AM05 gives orthorhombic titanium disulfide (TiS2) (space group Pca2_1) a formation energy of -1.1 eV/atom. Experimentally, TiS2 (hexagonal, P-3m1) has a formation enthalpy of -407.1 kJ/mol (298 K).
PET-OMAD-S (machine-learned potential) gives tetragonal ordered Ta4Al0.5Ga0.5Ge (space group P422) (+2.4% biaxial strain in the (001) plane, other dimensions held) (remark: without LO-TO splitting) a highest zone-center phonon of 397 cm-1.